Calculated properties

Task: estimate the r²SCAN+U+rVV10 result for C$_{3}$CrO$_{6}$ (Cmcm, #63).
Answer: average volume per atom 16.0 A^3/atom

Q: What does r2SCAN give for O$_{6}$TiZr$_{2}$ (C2/c, #15)?
A: The average volume per atom is 10.8 A^3/atom.

Task: estimate the r2SCAN result for RuCu3Si3 (P21/m).
Answer: average volume per atom 12.8 A^3/atom

Q: What does r2SCAN give for YAu3O6 (P-1)?
A: The average volume per atom is 13.5 A^3/atom.

Task: estimate the r²SCAN+rVV10 result for Ag$_{5}$S$_{3}$ (P2$_{1}$/c, #14).
Answer: average volume per atom 19.3 A^3/atom

Task: estimate the r²SCAN+rVV10 result for Cu$_{2}$O$_{6}$SeTi (P$\bar{1}$, #2).
Answer: average volume per atom 12.0 A^3/atom

Q: What does r2SCAN give for B$_{2}$Ru$_{3}$Ti (Cmc2$_{1}$, #36)?
A: The average volume per atom is 11.4 A^3/atom.

Task: estimate the r2SCAN result for Pd$_{2}$Se$_{4}$V (Pbam, #55).
Answer: average volume per atom 20.4 A^3/atom

Q: What does r2SCAN give for Co$_{3}$La$_{2}$O$_{7}$ (P2$_{1}$, #4)?
A: The average volume per atom is 13.8 A^3/atom.

Q: What does r2SCAN give for Ga$_{3}$Si$_{2}$Ti (Imm2, #44)?
A: The average volume per atom is 17.0 A^3/atom.

Task: estimate the r²SCAN+U result for MnO$_{6}$SSr (P$\bar{1}$, #2).
Answer: average volume per atom 12.3 A^3/atom

Q: What does r2SCAN give for Al$_{8}$Fe$_{3}$Mn (C222, #21)?
A: The average volume per atom is 13.4 A^3/atom.

Q: What does r2SCAN give for CuGe$_{3}$ (P$\bar{3}$m1, #164)?
A: The average volume per atom is 20.0 A^3/atom.

Q: What does r²SCAN+rVV10 give for ScAs3Se6 (P-1)?
A: The average volume per atom is 25.4 A^3/atom.

Task: estimate the r²SCAN+rVV10 result for InTe$_{3}$V (P2$_{1}$/m, #11).
Answer: average volume per atom 30.8 A^3/atom

Task: estimate the r2SCAN result for Ga$_{2}$MnN$_{2}$V$_{3}$ (P6$_{3}$/mmc, #194).
Answer: average volume per atom 11.7 A^3/atom